Computed values

Formula; Symmetry; Case; Functional; Remark; Result; measured
BaRh₄Al₂P₂; I4/mmm; -; r2SCAN; -; "density 7.21 g/cm³; energy above competing phases 55 meV/atom; cohesive energy 5.27 eV/atom; states at Fermi level 0.35 per eV per atom"; -
MgSiI4; P2/c; -; G0W0 from r2SCAN; -; calculated band gap by G0W0 3.32 eV; -
HfIrGe; Pnma; -; r2SCAN; -; magnetic moment 0.00 μB/atom; -
BN: monolayer hexagonal BN with 2 N removed, structure 7943f7; -; -; our DFT code (PBEsol); -; energy from the start -1.61 eV; -
Pb₂HfO₆; Pbcn; -; HSE06+D3; -; formation energy -1.74 eV/atom; -
ThCr2Si2-type SmCo₂Si₂; -; Hᵢ; r2SCAN; 4f moments left out; "binding energy of one added H atom -0.16 eV; volume that one added H atom takes up 3.5 Å³; change of the cell's net moment with one H atom added 1.38 μB"; -
SiO2: α-quartz with 1 N and 3 H added, in charge state +1, structure fa051f; -; -; our DFT code (PBEsol); -; energy from the start -1.23 eV; -
Ca₆AlSbO₂; P4/mmm; (101) surface; r2SCAN; -; surface energy 0.90 J/m2; -
CaMgS₂; Fd3̄m; -; r2SCAN; -; "density 2.63 g/cm³; cohesive energy 4.47 eV/atom"; -
B-type Dy₂O₃; -; -; r2SCAN, with faces that a learned potential relaxed and DFT didn't; -; formation energy of a 5 nm particle, from slabs that a learned potential relaxed and DFT didn't -3.756 eV per atom; -
surface of NC–Si–NH–Si(NH)(O)–F dimers strained by −0.4%; -; -; Quantum ESPRESSO (PBE, equivalent core); -; "O 1s shift -0.65 eV; Si 2p shift of the right atom 3.33 eV"; -
single-layer MoS₂ with 1 extra C and 2 missing S (structure 015127); -; -; our DFT code (PBEsol); -; energy from the start -1.07 eV; -
ZrF4; P21/c; -; r2SCAN; -; calculated band gap 6.31 eV; -
Ti₄As₅; P3̄m1; (0001) surface; r2SCAN; -; surface energy 0.40 J/m2; -
YAlO₃; R3̄c; -; r2SCAN; -; "density 5.39 g/cm³; energy above competing phases 26 meV/atom; cohesive energy 6.86 eV/atom"; YAlO3 (orthorhombic perovskite, Pnma): density 5.35 g/cm³
Rb₂ThF₆; P6̄2m; -; r2SCAN; -; calculated band gap 7.12 eV; -
Cu₂O grown in a hydrogen ambient (10^0 bar, 990 °C, anion share 0.45) with Li at a doping level of 10^19.6 cm⁻³ and given a post-growth anneal at 900 °C; -; -; HSE06 defect energies in mass-action equilibrium; hydrogen from H2 or its compound with the anion, whichever gives it the lower chemical potential; log10 of the compensating charge per cm³ 14.74; -
Sr₉Ti₈GeO₂₇; R3̄; -; r2SCAN; -; magnetic moment 0.00 μB/atom; -
KLaF₄; P4/mmm; -; r2SCAN; -; magnetic moment 0.00 μB/atom; -
Ba2Rh; Fm-3m; (331) surface; PBE; -; surface energy 0.36 J/m2; -
GaP with 10^16.8 zinc dopant atoms per cubic centimetre, synthesized at 620 °C with the anion share set to 0.8; -; -; our DFT code (r2SCAN); -; "log10 of the holes per cm³ 16.78; log10 of the solubility per cm³ 19.11; supersaturation -0.820 eV"; -
BaSiAs2; I-4m2; -; r2SCAN; -; formation energy -0.63 eV/atom; -
K₂Sn₂S₅; C2/c; -; HSE06+D3; -; volume 25.2 Å³/atom; -
ThFe₂GeSi; I4mm; -; r2SCAN; -; formation energy -0.48 eV/atom; -
AlAs with 20% InAs, doped with 10^19.15 cm⁻³ Cd and 10^18.7 cm⁻³ Te, grown at 900 °C with anion share 0.73; -; -; HSE (33% exact exchange) defect energies in mass action; in holes, at the solubility limit; log10 of the doping limit per cm³ 17.70; -
germanium containing 10^18.5 gallium atoms per cm³ and grown at 900 °C; -; -; our DFT code (r2SCAN); -; "log10 of the holes per cm³ 18.56; acceptor level 0.00847 eV; log10 of the solubility per cm³ 20.94"; -
Mo₃P₇; Im3̄m; -; r2SCAN; -; volume 15.2 Å³/atom; -
Ba₂PdPt; Fm3̄m; -; PBE; -; volume 28.9 Å³/atom; -
4H-SiC; -; -; r2SCAN; -; magnetic moment 0.00 μB/atom; -
Co₂B; I4/mcm; -; r2SCAN; -; formation energy -0.18 eV/atom; -
Si–CH₂–Si(O) dimer functionalized with H₃CO– (left) and –NH₂ (right) at +0.2% applied strain; -; -; VASP (PBE, half hole); -; "O 1s shift 0.11 eV; N 1s shift 0.13 eV; Si 2p shift of the left atom 1.20 eV; Si 2p shift of the right atom 1.25 eV"; -
YZrTi₂Si₂; P4/nmm; Heᵢ; r2SCAN; -; "binding energy of one added He atom -1.26 eV; volume that one added He atom takes up 4.6 Å³"; -